Simulation summary

Fe₃Ta₄ [P6/mmm, no. 191] by r2SCAN => real part of the relative permittivity at 633 nm 1.7, absorptive part ε2 of the complex permittivity for 633 nm light 29
BaAg2In2 [I4/mmm] by r2SCAN => CIELAB lightness 82, colour parameter a* -1, CIELAB b* 4, C* (CIELAB color) 4
Ga₂RhLa₅ [Pbam, no. 55] by r2SCAN => orbital-resolved DOS at EF for La 5d (eV⁻¹ per La atom) 0.90, orbital-resolved DOS at EF for La 4f (eV⁻¹ per La atom) 0.099, orbital-resolved DOS at EF for Rh 4d (eV⁻¹ per Rh atom) 0.18, orbital-resolved DOS at EF for Ga 4s (eV⁻¹ per Ga atom) 0.014, orbital-resolved DOS at EF for Ga 4p (eV⁻¹ per Ga atom) 0.60
Pt₃RhW [C2/c, no. 15] by r2SCAN => unscreened free-electron (Drude) plasma energy 3.41 eV, unscreened plasma energy (minimum over polarisation directions) 2.71 eV, solar-weighted absorptance of an optically thick sample 33 %, VLT (10 nm film) 8 %, width of the hyperbolic region 0.00 eV, mean imaginary dielectric constant ε₂ due to interband transitions at wavelengths of 800 to 2500 nm 63
C5H4N2O5Pb [P21/c] by r2SCAN+rVV10 shifted to the HSE06 gap => direct absorption edge (α = 1 μm⁻¹) 3.94 eV, calculated excess of the optical onset over the energy gap 0.10 eV, direct absorption edge (α = 10 μm⁻¹) 4.19 eV, α_dir(589 nm) 0.00 per μm, ideal solar cell efficiency for a 0.5 μm thick absorber with direct absorption only 0.1 %
AlCd₂NaS₄ [I4̄2m, no. 121] by r2SCAN => volume 24 Å³/atom
ZnTh₂BaP₄ [Cmcm, no. 63] by r2SCAN+rVV10 => energy above hull (E_hull) 4 meV/atom, E_coh per atom 5.22 eV per atom, density ρ 6.32 g cm⁻³, E_form (SOC) -1.375 eV per atom
Li₂PO₂N [Cmc2₁, no. 36] by r2SCAN => ⟨V_Bader⟩(Li) 3.0 Å3, ⟨V_Bader⟩(P) 3.0 Å3, ⟨V_Bader⟩(O) 16.1 Å3, ⟨V_Bader⟩(N) 15.9 Å3
PdYbF₄ [I4/mcm, no. 140] by HSE06 => calculated minimum vertical gap between the valence and conduction bands 2.01 eV
RhLaAs₂ [Cmcm, no. 63] by r2SCAN => density of states at the Fermi energy 0.33 per eV per atom
TlAgIn2Cl8 [R-3] by r2SCAN+rVV10 => volume 27 Å³/atom
ZnMg₂La [Cmcm, no. 63] by r2SCAN => R at λ = 450 nm 73 %, R at λ = 550 nm 72 %, R at λ = 633 nm 69 %, R at λ = 650 nm 68 %
IrSr₄Ba [C2/c, no. 15] by r2SCAN => plasma frequency ωp 1.75 eV, rms electron group velocity at EF 3.21 ×10⁵ m/s, λ × ρ0 55.0 ×10⁻¹⁶ Ω m², plasma frequency along the direction where it is lowest 1.34 eV, ωp,max 1.94 eV, ρλ product along the best axis 45.2 ×10⁻¹⁶ Ω m²
Rh₂Mn₄As₃ [Amm2, no. 38] by r2SCAN => total magnetic moment per atom 1.0 μB/atom
SnRbPO₄ [P2₁/m, no. 11] by r2SCAN with spin–orbit coupling => magnitude of the valence-band spin splitting 0.00 meV, α (VB spin splitting) 0.00 eV Å, conduction-electron spin splitting 0.00 meV, conduction-band spin-splitting coefficient α 0.00 eV Å
SnULi₂Cl₈ [P1̄, no. 2] by r2SCAN+U => effective mass of electrons at an angle of 4° to the crystallographic c axis 14 m_e
Rh₅RuZr₆ [Cmmm, no. 65] by r2SCAN => ΔEf -0.8 eV per atom
La5Zn2Ga [I4/mcm] by r2SCAN => calculated E_gap 0.0 eV
PtMgO₃ [Cmcm, no. 63] by r2SCAN shifted to the HSE06 gap => direct absorption edge (α = 1 μm⁻¹) 3.70 eV, calculated excess of the optical onset over the energy gap 0.38 eV, direct absorption edge (α = 10 μm⁻¹) 3.85 eV, α_dir(589 nm) 0.00 per μm, ideal solar cell efficiency for a 0.5 μm thick absorber with direct absorption only 0.6 %
VNi5Ir6 [Immm] by r2SCAN => local magnetic moment on V -0.05 μB
ReMgEu₂O₆ [P2₁/c, no. 14] by r2SCAN => density of states at the Fermi energy including spin-orbit interaction 0.73 per eV per atom
Sr2ZnPtO6 [I4/m] by r2SCAN => bulk resistivity times mean free path along the axis where the product is largest 38.4 ×10⁻¹⁶ Ω m², degree of spin polarization of the current -100 %
Co₃CrTi₄ [P4/mmm, no. 123] by r2SCAN => modulus of elasticity in shear 88.5 GPa, Young's modulus E 222 GPa, ν 0.26, density ρ 6.43 g cm⁻³, hydrostatic bulk modulus 151 GPa, universal anisotropy index (5G_V/GR + KV/KR − 6) 0.02
Ga₂La₃Ca [Pmc2₁, no. 26] by r2SCAN => total magnetic moment per atom 0.1 μB/atom